La3CuAu (Cmcm) by r2SCAN => magnitude of the Au quadrupole coupling constant 23.6 MHz, highest zero-field quadrupole resonance frequency of the Au nuclei 11.9 MHz
Al<sub>3</sub>CaGaIr (Pmma, no. 51) by r2SCAN => magnitude of the Ir quadrupole coupling constant 135 MHz, highest zero-field quadrupole resonance frequency of the Ir nuclei 70.9 MHz
CoIrTe6 (R-3) by r2SCAN => magnitude of the Ir quadrupole coupling constant 36.2 MHz, highest zero-field quadrupole resonance frequency of the Ir nuclei 18.1 MHz
AuKTe (P6<sub>3</sub>/mmc, no. 194) by r²SCAN+rVV10 => magnitude of the Au quadrupole coupling constant 510 MHz, highest zero-field quadrupole resonance frequency of the Au nuclei 255 MHz
AuK<sub>4</sub>O<sub>4</sub> (I4/m, no. 87) by r2SCAN => magnitude of the Au quadrupole coupling constant 120 MHz, highest zero-field quadrupole resonance frequency of the Au nuclei 59.9 MHz
RbPtIrO6 (P312) by r2SCAN => magnitude of the Ir quadrupole coupling constant 856 MHz, highest zero-field quadrupole resonance frequency of the Ir nuclei 428 MHz
In<sub>3</sub>IrMg<sub>3</sub>Pd<sub>2</sub> (P-62m, no. 189) by r2SCAN => magnitude of the Ir quadrupole coupling constant 288 MHz, highest zero-field quadrupole resonance frequency of the Ir nuclei 144 MHz
ZnAu2(SO4)4 (Fdd2) by r2SCAN => magnitude of the Au quadrupole coupling constant 77.1 MHz, highest zero-field quadrupole resonance frequency of the Au nuclei 43.0 MHz
CaIrBi2 (P4/nmm) by r²SCAN+rVV10 => magnitude of the Ir quadrupole coupling constant 125 MHz, highest zero-field quadrupole resonance frequency of the Ir nuclei 62.6 MHz
AsIrLa (I4<sub>1</sub>md, no. 109) by r2SCAN => magnitude of the Ir quadrupole coupling constant 759 MHz, highest zero-field quadrupole resonance frequency of the Ir nuclei 383 MHz
Au<sub>2</sub>PuRbSb<sub>2</sub> (P-3m1, no. 164) by r²SCAN+rVV10 => magnitude of the Au quadrupole coupling constant 492 MHz, highest zero-field quadrupole resonance frequency of the Au nuclei 246 MHz, asymmetry parameter of the electric field gradient at Sb 0.05
Hf<sub>2</sub>Ir<sub>2</sub>Sn (P4/mbm, no. 127) by r2SCAN => magnitude of the Ir quadrupole coupling constant 300 MHz, highest zero-field quadrupole resonance frequency of the Ir nuclei 153 MHz
AuLa<sub>6</sub>Pd (I4/mmm, no. 139) by r2SCAN => magnitude of the Au quadrupole coupling constant 61.6 MHz, highest zero-field quadrupole resonance frequency of the Au nuclei 30.8 MHz
Ir<sub>2</sub>O<sub>12</sub>Sr<sub>6</sub>Zn (C2/m, no. 12) by r2SCAN => magnitude of the Ir quadrupole coupling constant 385 MHz, highest zero-field quadrupole resonance frequency of the Ir nuclei 198 MHz
Ba<sub>8</sub>GaGe<sub>2</sub> (C2/m, no. 12) by r2SCAN => magnitude of the Ge quadrupole coupling constant 11.5 MHz, highest zero-field quadrupole resonance frequency of the Ge nuclei 1.85 MHz
AuIr<sub>3</sub>Sn<sub>4</sub>Sr<sub>2</sub> (P-4m2, no. 115) by r2SCAN => magnitude of the Au quadrupole coupling constant 186 MHz, highest zero-field quadrupole resonance frequency of the Au nuclei 93.1 MHz
Br<sub>6</sub>HgK<sub>2</sub>Pd (P2<sub>1</sub>/c, no. 14) by r²SCAN+rVV10 => magnitude of the Hg quadrupole coupling constant 410 MHz, highest zero-field quadrupole resonance frequency of the Hg nuclei 206 MHz
AuNbZr<sub>6</sub> (I4/mmm, no. 139) by r2SCAN => magnitude of the Au quadrupole coupling constant 24.6 MHz, highest zero-field quadrupole resonance frequency of the Au nuclei 12.3 MHz
B<sub>2</sub>Ir<sub>3</sub>Sc (P6/mmm, no. 191) by r2SCAN => magnitude of the Ir quadrupole coupling constant 116 MHz, highest zero-field quadrupole resonance frequency of the Ir nuclei 66.4 MHz, B-site V<sub>zz</sub> 0.10 ×10²¹ V/m², magnitude of the B quadrupole coupling constant 0.097 MHz, highest zero-field quadrupole resonance frequency of the B nuclei 0.048 MHz
IrMo<sub>2</sub>Ta<sub>3</sub> (P4/mmm, no. 123) by r2SCAN => magnitude of the Ir quadrupole coupling constant 539 MHz, highest zero-field quadrupole resonance frequency of the Ir nuclei 270 MHz
HgK<sub>2</sub>Se<sub>4</sub>Zn<sub>2</sub> (C2/m, no. 12) by r²SCAN+rVV10 => magnitude of the Hg quadrupole coupling constant 409 MHz, highest zero-field quadrupole resonance frequency of the Hg nuclei 205 MHz
Ag<sub>3</sub>AuPt<sub>3</sub> (P6<sub>3</sub>/m, no. 176) by r2SCAN => magnitude of the Au quadrupole coupling constant 101 MHz, highest zero-field quadrupole resonance frequency of the Au nuclei 50.5 MHz
InLa<sub>3</sub>Ru (P-1, no. 2) by r2SCAN => magnitude of the In quadrupole coupling constant 104 MHz, highest zero-field quadrupole resonance frequency of the In nuclei 16.8 MHz
Bi<sub>2</sub>HfMgPd<sub>2</sub> (I-42d, no. 122) by r2SCAN => magnitude of the Hf quadrupole coupling constant 133 MHz, highest zero-field quadrupole resonance frequency of the Hf nuclei 28.5 MHz
Ge<sub>2</sub>In<sub>3</sub>IrSr<sub>3</sub> (P-62m, no. 189) by r2SCAN => magnitude of the Ir quadrupole coupling constant 208 MHz, highest zero-field quadrupole resonance frequency of the Ir nuclei 104 MHz
La<sub>4</sub>O<sub>19</sub>Os<sub>6</sub> (I23, no. 197) by r2SCAN => magnitude of the Os quadrupole coupling constant 418 MHz, highest zero-field quadrupole resonance frequency of the Os nuclei 235 MHz
Ga<sub>4</sub>IrRuY<sub>2</sub> (Amm2, no. 38) by r2SCAN => magnitude of the Ir quadrupole coupling constant 291 MHz, highest zero-field quadrupole resonance frequency of the Ir nuclei 167 MHz
Au<sub>3</sub>Ba<sub>2</sub>Zn<sub>6</sub> (P-62m, no. 189) by r2SCAN => magnitude of the Au quadrupole coupling constant 277 MHz, highest zero-field quadrupole resonance frequency of the Au nuclei 154 MHz
AuMnPd<sub>14</sub> (P4/mmm, no. 123) by r2SCAN => magnitude of the Au quadrupole coupling constant 26.1 MHz, highest zero-field quadrupole resonance frequency of the Au nuclei 13.1 MHz
Au<sub>2</sub>CaS<sub>4</sub>Sn (I222, no. 23) by r²SCAN+rVV10 => magnitude of the Au quadrupole coupling constant 657 MHz, highest zero-field quadrupole resonance frequency of the Au nuclei 329 MHz
Mg3Ir2Si (Fd-3m) by r2SCAN => magnitude of the Ir quadrupole coupling constant 341 MHz, highest zero-field quadrupole resonance frequency of the Ir nuclei 171 MHz
IrRuSnZr (I-4m2, no. 119) by r2SCAN => magnitude of the Ru quadrupole coupling constant 18.6 MHz, highest zero-field quadrupole resonance frequency of the Ru nuclei 5.58 MHz, Ir-site V<sub>zz</sub> 8.08 ×10²¹ V/m², asymmetry parameter of the electric field gradient at Ir 0.00, magnitude of the Ir quadrupole coupling constant 159 MHz, highest zero-field quadrupole resonance frequency of the Ir nuclei 79.7 MHz